First-principles data

cubic Ni₃PtAl₈ in Pm-3m | HSE06 | density of states within about 0.4 eV of the Fermi level 0.347 states/eV per atom | shear modulus (Hill average) 52.72 GPa | Young's modulus (Hill average) 138.7 GPa | energy of mixing from PtAl2 and NiAl2 in the Fm-3m structure 3.913 meV/atom | Poisson's ratio (Hill average) 0.315 | longitudinal speed of sound in a polycrystal 6.104 km/s
Ti6Mo3WAl2 in I4mm | GGA-PBEsol | density of states within about 0.4 eV of the Fermi level 1.000 states/eV per atom | shear modulus (Hill average) 50.09 GPa | Young's modulus (Hill average) 135.8 GPa | highest zone-centre vibration of the computed cell 332.2 cm⁻¹ | energy of mixing from Ti3Mo2Al and Ti3W2Al in the P4/mmm structure 0.730 meV/atom | Poisson's ratio (Hill average) 0.355
rhombohedral YZr₃Al₈ in R3m | SOGGA | density of states within about 0.4 eV of the Fermi level 0.404 states/eV per atom
orthorhombic CaLaRu₄P₄ in Cmmm | HSE06 | density of states within about 0.4 eV of the Fermi level 0.257 states/eV per atom | shear modulus (Hill average) 85.05 GPa | Young's modulus (Hill average) 201.5 GPa | highest zone-centre vibration of the computed cell 415.4 cm⁻¹ | energy of mixing from CaRu2P2 and LaRu2P2 in the I4/mmm structure 7.308 meV/atom | Poisson's ratio (Hill average) 0.184
monoclinic ZrTa₂C in C2/m | TM | density of states within about 0.4 eV of the Fermi level 0.532 states/eV per atom
tetragonal ZrV₂N₃ in P4/nmm | rev-vdW-DF2 | density of states within about 0.4 eV of the Fermi level 0.726 states/eV per atom
FeCo in Amm2 | HISS (remark: doubtful: it relaxed to a cell whose proportions differ from the given one's by over 8%) | density of states within about 0.4 eV of the Fermi level 0.201 states/eV per atom | spin polarisation near the Fermi level 3.46 % | largest spin moment on one atom 3.274 μB | energy of mixing from Co and Fe in the P63/mmc structure -1386 meV/atom; vs experiment: Fe0.5Co0.5 (alloy): ordered moment 2.9 μB (for Fe, neutron diffraction)
NiS in Fm-3m | r²SCAN | density of states within about 0.4 eV of the Fermi level 0.658 states/eV per atom | highest zone-centre vibration of the computed cell 303.2 cm⁻¹
Ta2TiSi3C6 in P3m1, +3.6% shear strain between [0001] and [11-20] | HSE06 (remark: doubtful: the cell isn't fully relaxed) | density of states within about 0.4 eV of the Fermi level 0.241 states/eV per atom | energy relative to the unstrained cell 2.516 meV/atom | shear stress 2.006 GPa
triclinic WV₄ in P-1 | r²SCAN | density of states within about 0.4 eV of the Fermi level 1.333 states/eV per atom | highest zone-centre vibration of the computed cell 263.8 cm⁻¹
orthorhombic ordered NbAs₀.₁₂₅P₀.₈₇₅ in Cmm2, under biaxial strain of +1.6% in the (010) plane, other dimensions fixed | GGA-PBEsol | density of states within about 0.4 eV of the Fermi level 0.276 states/eV per atom | energy relative to the unstrained cell 10.78 meV/atom | mean in-plane stress, positive in tension 6.558 GPa
tetragonal ordered Hf₀.₅Zr₀.₅Ag₅ in I4/mmm | r²SCAN+rVV10 | density of states within about 0.4 eV of the Fermi level 0.490 states/eV per atom | energy of mixing from ZrAg5 and HfAg5 in the P4/mmm structure 1.185 meV/atom
orthorhombic TiCo₅ in Cmmm | SOGGA11 | density of states within about 0.4 eV of the Fermi level 1.246 states/eV per atom | spin polarisation near the Fermi level -32.96 % | largest spin moment on one atom 1.278 μB
tetragonal Ba₅Ga in P4/mmm | LDA | density of states within about 0.4 eV of the Fermi level 1.430 states/eV per atom
MoCo5RhGa in Pmmm | GGA-PBEsol | density of states within about 0.4 eV of the Fermi level 1.208 states/eV per atom | spin polarisation near the Fermi level -4.24 % | shear modulus (Hill average) 130.7 GPa | Young's modulus (Hill average) 335.7 GPa | highest zone-centre vibration of the computed cell 281.0 cm⁻¹ | largest spin moment on one atom 0.253 μB
Co3Ge in Pm-3m | HSE12s | density of states within about 0.4 eV of the Fermi level 0.265 states/eV per atom | spin polarisation near the Fermi level 4.02 % | largest spin moment on one atom 1.827 μB
Sn3ZrS7Te in P3m1 | optB86b-vdW | density of states within about 0.4 eV of the Fermi level 0.173 states/eV per atom
monoclinic NbOsRh₂ in C2/m | r²SCAN | density of states within about 0.4 eV of the Fermi level 0.669 states/eV per atom | highest zone-centre vibration of the computed cell 234.2 cm⁻¹
trigonal ZrTa₂Rh₉ in P-3m1, under uniaxial strain of +2% in the [11-20] direction, other dimensions fixed | r²SCAN+SOC | density of states within about 0.4 eV of the Fermi level 0.662 states/eV per atom
monoclinic Sc₂Ge₂Se₇ in C2/m | r²SCAN | density of states within about 0.4 eV of the Fermi level 0.166 states/eV per atom
Nb5Fe in P4/mmm | WC | density of states within about 0.4 eV of the Fermi level 1.038 states/eV per atom | spin polarisation near the Fermi level 6.47 % | largest spin moment on one atom 1.175 μB
Ta3Ge2Sn in P3m1 | LDA | density of states within about 0.4 eV of the Fermi level 0.724 states/eV per atom
monoclinic Ga₂InNSbAs in Cm | vdW-DF-C09 | density of states within about 0.4 eV of the Fermi level 0.073 states/eV per atom | energy of mixing from Ga2InNSb2 and Ga2InNAs2 in the Imm2 structure 14.52 meV/atom
trigonal VMo₃S₂Se₆ in P3m1 | vdW-DF-cx+SOC | density of states within about 0.4 eV of the Fermi level 0.170 states/eV per atom | largest spin moment on one atom 0.828 μB | largest orbital moment on one atom, in size 0.009 μB
triclinic InBi₂Te in P-1 | HISS | density of states within about 0.4 eV of the Fermi level 0.219 states/eV per atom
ZnPt2Si2 in C2/m | HSE06 | density of states within about 0.4 eV of the Fermi level 0.218 states/eV per atom
monoclinic La₆SbAs₂Te₃ in C2/m | N12 | density of states within about 0.4 eV of the Fermi level 0.662 states/eV per atom | energy of mixing from La2AsTe and La2SbTe in the P4/mmm structure -1.829 meV/atom
tetragonal VCuAs in P4/nmm | r²SCAN | density of states within about 0.4 eV of the Fermi level 0.565 states/eV per atom | highest zone-centre vibration of the computed cell 335.6 cm⁻¹
Zr2TaIr in Cmmm | r²SCAN | density of states within about 0.4 eV of the Fermi level 0.844 states/eV per atom | highest zone-centre vibration of the computed cell 214.1 cm⁻¹
Zr2TiTe2 in Cmcm | rVV10 | density of states within about 0.4 eV of the Fermi level 0.818 states/eV per atom | shear modulus (Hill average) 30.27 GPa | Young's modulus (Hill average) 74.99 GPa | highest zone-centre vibration of the computed cell 222.8 cm⁻¹ | energy of mixing from Zr3Te2 and Ti3Te2 in the I4/mmm structure 33.96 meV/atom | Poisson's ratio (Hill average) 0.239
Cu2GaBO4 in I-4 | r²SCAN | density of states within about 0.4 eV of the Fermi level 0.625 states/eV per atom | highest zone-centre vibration of the computed cell 863.0 cm⁻¹
tetragonal TaNbPd in P4/nmm | r²SCAN | density of states within about 0.4 eV of the Fermi level 0.735 states/eV per atom